AlTaWTi [F-43m, No. 216] / PET-OMAD-S (machine-learned potential) / shear modulus (Hill average) 42.47 GPa / Young's modulus (Hill average) 117.5 GPa / elastic constant C11 184.5 GPa / elastic constant C12 158.2 GPa / elastic constant C44 88.07 GPa / Poisson's ratio (Hill average) 0.383